compound; symmetry; method; remark; result; measured
Hf₃Al₃C₅(0001) (P6₃/mmc)/GaSe(0001) (P6̄m2) junction; -; r2SCAN+rVV10; -; "d_min (film–substrate) 2.68 Å; interfacial dipole shift -0.516 eV"; -
WO₃(001) (P4/nmm)/ZnGa₂S₄(100) (I4̄) junction; -; r2SCAN+rVV10; -; "interface separation energy 0.164 J/m^2; d_min (film–substrate) 2.96 Å; interfacial dipole shift 0.268 eV"; -
GeO₂(100) (P4₂/mnm) on Ge(100) (Fd3̄m); -; r2SCAN+rVV10 with HSE06 band edges; -; "valence band lineup (film measured from the substrate) -3.35 eV; conduction band lineup (film measured from the substrate) -0.276 eV"; the interface of Ge with GeO2: valence band offset 3.8 eV (Ge's edge is the higher), conduction band offset 0.6 eV (GeO2's edge is the higher)
InSe(0001) (P6₃/mmc)/BaSnO₃(100) (Pm3̄m) junction; -; r2SCAN+rVV10; -; "interface separation energy 0.359 J/m^2; d_min (film–substrate) 3.07 Å; interfacial dipole shift -0.371 eV"; -
HfZrO₄(001) (P2₁) [ferroelectric hafnia (100)] on MgTi₂O₅(110) (Cmcm); -; r2SCAN+rVV10 with HSE06 band edges; -; "valence band lineup (film measured from the substrate) 0.0445 eV; conduction band lineup (film measured from the substrate) 1.31 eV"; -
BaGe on top of Si(111); -; r2SCAN with HSE06 band edges; -; "n-type Schottky barrier 0.693 eV; p-type Schottky barrier 0.426 eV"; -
P-6m2 MoP(0001) on R-3c LaAlO3(10-11), fit 4; -; r2SCAN+rVV10; this method failed a lab check: work of separation; interface separation energy 1.42 J/m^2; -
ZnO(101̄0) (P6₃mc)/BeO(0001)A (P6₃mc) junction; -; r2SCAN+rVV10; -; "interface separation energy 1.52 J/m^2; d_min (film–substrate) 1.63 Å; interfacial dipole shift 0.739 eV"; -
LaSe(100) (Fm3̄m) on top of BaTiO₃(112̄0) (R3m); -; r2SCAN+rVV10 with HSE06 band edges; this method failed a lab check: a barrier's change between two metals on one substrate; "n-type Schottky barrier 0.207 eV; p-type Schottky barrier 3.46 eV"; -
GaNi on amorphous ZrO2; -; r²SCAN; "a learned potential made the glass; this method failed a lab check: effective work function on HfO₂"; effective work function 4.06 eV; -
Pd₂Si(112̄1) (P6̄2m)/AlSb(110) (F4̄3m) junction; -; r2SCAN+rVV10; this method failed a lab check: work of separation; interface separation energy 1.40 J/m^2; -
BaSb₂O₆(101̄1) (P3̄1m) on Ta₂O₅(100) (C2/c); -; r2SCAN+rVV10 with HSE06 band edges; -; "valence band lineup (film measured from the substrate) -0.639 eV; conduction band lineup (film measured from the substrate) -0.460 eV"; -
I41md NbP(101) on Pnma TaVO5(010); -; r2SCAN+rVV10 with HSE06 band edges; this method failed a lab check: a barrier's change between two metals on one substrate; "n-type Schottky barrier 0.0181 eV; p-type Schottky barrier 3.48 eV"; -
AuZn(110) (Pm3̄m)/HfSiO₄(101) (I4₁/amd) junction; -; r2SCAN+rVV10; -; "d_min (film–substrate) 2.14 Å; interfacial dipole shift 1.37 eV"; -
Ag(100) (Fm3̄m)/UO₃(100) (Pm3̄m) junction; -; r2SCAN+rVV10; this method failed a lab check: work of separation; interface separation energy 0.854 J/m^2; -
La₂BiO₂(103) (I4/mmm)/HgCdTe₂(100) (P4̄m2) [zincblende (110)] junction; -; r2SCAN+rVV10; -; "d_min (film–substrate) 2.90 Å; interfacial dipole shift -1.44 eV"; -
Fm-3m Al(110) on Pnnm RuSb2(110); -; r2SCAN+rVV10; this method failed a lab check: work of separation; interface separation energy 1.60 J/m^2; -
tetragonal BeCdSn₂P₄; I4̄, tetragonal; r²SCAN; -; "shear modulus G 41 GPa; tensile modulus 104 GPa"; -
Al0.125Ga0.875As/Al0.6875Ga0.3125As on GaAs0.5625P0.4375(001); -; HSE06+SOC; -; "conduction band lineup (second layer measured from the first layer) -0.0605 eV; valence band lineup (first layer measured from the second layer) 0.336 eV; computed energy gap of the first layer 1.53 eV; computed energy gap of the second layer 1.80 eV"; -
MoP(101̄0) (P6̄m2) on top of BaTe(100) (Fm3̄m); -; r2SCAN+rVV10 with HSE06 band edges; this method failed a lab check: a barrier's change between two metals on one substrate; "n-type Schottky barrier 1.17 eV; p-type Schottky barrier 0.877 eV"; -
Fm-3m Pd(100) on Fm-3m K2PtCl6(100), fit 4; -; r2SCAN+rVV10; this method failed a lab check: work of separation; interface separation energy 0.484 J/m^2; -
ScSb(100) (Fm3̄m) on top of CuFeO₂(011̄2) (R3̄m); -; r2SCAN+rVV10 with HSE06 band edges; this method failed a lab check: a barrier's change between two metals on one substrate; "n-type Schottky barrier 0.716 eV; p-type Schottky barrier 0.999 eV"; -
GeTe(110) (Fm3̄m)/TiNiSn(110) (F4̄3m) junction, fit 3; -; r2SCAN+rVV10; -; "interface separation energy 1.81 J/m^2; d_min (film–substrate) 2.38 Å; interfacial dipole shift 0.196 eV"; -
trigonal TiMnFe₄; P3m1, trigonal; r²SCAN; -; V/N 13 Å³ per atom; -
P63mc ZnS(0001)B [4H polytype] on F-43m GaP(111)A, fit 2; -; r2SCAN+rVV10; -; "interface separation energy 2.31 J/m^2; d_min (film–substrate) 2.27 Å; interfacial dipole shift 0.722 eV"; -
Cu(110) (Fm3̄m)/KTbS₂(101̄4) (R3̄m) junction, fit 2; -; r2SCAN+rVV10; -; "d_min (film–substrate) 2.29 Å; interfacial dipole shift 1.59 eV"; -
P42/mnm SnO2(100) on Pnnm PtO2(110); -; r2SCAN+rVV10; -; "interface separation energy 0.942 J/m^2; d_min (film–substrate) 2.04 Å; interfacial dipole shift 0.0533 eV"; -
SrTiO₃(110) (Pm3̄m)/PdS(110) (P4₂/m) junction; -; r2SCAN+rVV10; -; "interface separation energy 0.462 J/m^2; d_min (film–substrate) 1.66 Å; interfacial dipole shift -1.50 eV"; -
InSbS₃(001) (Pnma) on BaTiO₃(210) (P4mm); -; r2SCAN+rVV10 with HSE06 band edges; -; "valence band lineup (film measured from the substrate) 1.43 eV; conduction band lineup (film measured from the substrate) 0.300 eV"; -
MgPd(100) (Pm3̄m)/Al₂O₃(011̄2) (R3̄c) junction; -; r2SCAN+rVV10; -; "d_min (film–substrate) 2.22 Å; interfacial dipole shift 0.628 eV"; -
Fm-3m TiN(100) on R3c Ag3AsS3(11-20); -; r2SCAN+rVV10 with HSE06 band edges; this method failed a lab check: a barrier's change between two metals on one substrate; "n-type Schottky barrier 0.327 eV; p-type Schottky barrier 1.45 eV"; -
Er₂O₂Se(0001) (P3̄m1)/SnO₂(110) (P4₂/mnm) junction, fit 3; -; r2SCAN+rVV10; -; "interface separation energy 1.07 J/m^2; d_min (film–substrate) 2.06 Å; interfacial dipole shift -1.25 eV"; -